DFT results

CdS (P4_2/mnm), -2.4% axial strain in the [110] direction by r2SCAN+D4 → mean electronic relative permittivity 5.188, long-wavelength refractive index (mean over directions) 2.278; vs expt.: unstrained CdS (P63mc): refractive index = 2.5 (visible spectrum); unstrained CdS (hexagonal, P63mc): electronic permittivity = 5.3 (298 K)
AgSbTe2 (Pnma) by DFT (PBEsol) (remark: doubtful) → mean electronic relative permittivity 20.85, long-wavelength refractive index (mean over directions) 4.566
Sr2Ca2Cd2As2SbP (Cm) by DFT (PBEsol) (remark: doubtful) → mean electronic relative permittivity 11.19, long-wavelength refractive index (mean over directions) 3.345
NbAg3S2Te2 (Cmm2) by DFT (PBEsol) → mean electronic relative permittivity 6.842, long-wavelength refractive index (mean over directions) 2.616
CuCs5SbAs (R3m) by DFT (PBEsol) (remark: doubtful) → mean electronic relative permittivity 7.663, long-wavelength refractive index (mean over directions) 2.768
As2ZrO5 (Cmc2_1) by r2SCAN+D3(BJ) → mean electronic relative permittivity 3.955, long-wavelength refractive index (mean over directions) 1.989
BaCs2Cl2Br2 (I4/mmm) by DFT (PBEsol) → mean electronic relative permittivity 2.613, long-wavelength refractive index (mean over directions) 1.616, birefringence (extraordinary less ordinary index) 0.044
Zn5MgTe6 (P3m1) by r2SCAN+D3(BJ) → mean electronic relative permittivity 7.166, long-wavelength refractive index (mean over directions) 2.677
ordered LiI0.5Br0.5 (I-42d) by r2SCAN+D3(BJ)-ATM → mean electronic relative permittivity 2.909, long-wavelength refractive index (mean over directions) 1.706, birefringence (extraordinary less ordinary index) 0.003
Pt2RbKCs2C4 (Cm) by DFT (PBEsol) (remark: doubtful) → mean electronic relative permittivity 7.260, long-wavelength refractive index (mean over directions) 2.694
AlInLi2SeS3 (P1) by r2SCAN+D4 → mean electronic relative permittivity 4.500, long-wavelength refractive index (mean over directions) 2.121
Y2Ag2Te3Se (Cm) by DFT (r2SCAN) (remark: doubtful) → mean electronic relative permittivity 9.242, long-wavelength refractive index (mean over directions) 3.040
ordered Sr0.25Ca0.75Te (Cmmm) by DFT (r2SCAN) → mean electronic relative permittivity 5.742, long-wavelength refractive index (mean over directions) 2.396
ZnSrBaTeO6 (Cm) by DFT (PBEsol) → mean electronic relative permittivity 4.716, long-wavelength refractive index (mean over directions) 2.172
Sr2HfZrO6 (I4/m) by DFT (LDA) → mean electronic relative permittivity 4.565, long-wavelength refractive index (mean over directions) 2.137, birefringence (extraordinary less ordinary index) 0.032
SrOF (C2/m) by DFT (LDA) → mean electronic relative permittivity 2.679, long-wavelength refractive index (mean over directions) 1.637
MgZn7O8 (P3m1) by DFT (PBEsol) (remark: doubtful) → mean electronic relative permittivity 4.752, long-wavelength refractive index (mean over directions) 2.180
ScK3Br6 (C2/m) by DFT (PBEsol) → mean electronic relative permittivity 3.049, long-wavelength refractive index (mean over directions) 1.746
Ag2RbCsSe2 (P4mm), at the lattice parameters of CsRbNa2Se2 by DFT (r2SCAN) (remark: doubtful) → mean electronic relative permittivity 5.345, long-wavelength refractive index (mean over directions) 2.312
SrO2 (Immm) by DFT (PBEsol) → mean electronic relative permittivity 3.216, long-wavelength refractive index (mean over directions) 1.793
Sn3Cd2O8 (C2/m), 6 GPa by r2SCAN+D3(BJ) → mean electronic relative permittivity 3.938, long-wavelength refractive index (mean over directions) 1.984
ordered Cs0.5Li0.5I (Immm) by DFT (r2SCAN) → mean electronic relative permittivity 2.930, long-wavelength refractive index (mean over directions) 1.712
cubic perovskite MgCsCl3 by DFT (LDA) → mean electronic relative permittivity 3.217, long-wavelength refractive index (mean over directions) 1.794, birefringence (extraordinary less ordinary index) 0.000
TiSrP2O8 (C2/m) by DFT (PBEsol) → mean electronic relative permittivity 3.621, long-wavelength refractive index (mean over directions) 1.903
Cd4SnSiO8 (F-43m) by DFT (PBEsol) (remark: doubtful) → mean electronic relative permittivity 5.090, mean lattice thermal conductivity at 300 K 3.892 W/(m K), mean lattice thermal conductivity at 300 K with a single isotope of each element 3.927 W/(m K), long-wavelength refractive index (mean over directions) 2.256
MoSrS4 (I4_1/a) by r2SCAN+D3(BJ)-ATM (remark: doubtful) → mean electronic relative permittivity 6.371, long-wavelength refractive index (mean over directions) 2.524
Ga3In4P7 (R3m) by DFT (PBEsol) (remark: doubtful) → mean electronic relative permittivity 11.34, mean lattice thermal conductivity at 300 K 26.42 W/(m K), lattice thermal conductivity across the c axis at 300 K 28.86 W/(m K), lattice thermal conductivity along the c axis at 300 K 21.53 W/(m K), mean lattice thermal conductivity at 300 K with a single isotope of each element 26.89 W/(m K), long-wavelength refractive index (mean over directions) 3.368
Sn2Pb4SiO8 (I-4m2) by SOGGA11 → mean electronic relative permittivity 5.255, long-wavelength refractive index (mean over directions) 2.292, birefringence (extraordinary less ordinary index) -0.066
AuAlS2 (I-42d) by DFT (PBEsol) (remark: doubtful) → mean electronic relative permittivity 8.156, long-wavelength refractive index (mean over directions) 2.856
α-PbO2-type SnO2 (Pbcn) by HLE16 → mean electronic relative permittivity 3.991, long-wavelength refractive index (mean over directions) 1.998; vs expt.: SnO2 (P42/mnm): refractive index = 2 (mean index); SnO2 (rutile, P42/mnm): electronic permittivity = 3.92 (low temperature)
AlLuLa2O6 (P2_1/c) by r2SCAN+D3(BJ)-ATM → mean electronic relative permittivity 4.405, long-wavelength refractive index (mean over directions) 2.099
lime (CaO) by N12 → mean electronic relative permittivity 3.692, long-wavelength refractive index (mean over directions) 1.921, birefringence (extraordinary less ordinary index) 0.000; vs expt.: electronic permittivity = 3.33 (rocksalt), refractive index = 1.83 (cubic, at 589 nm, light microscopy)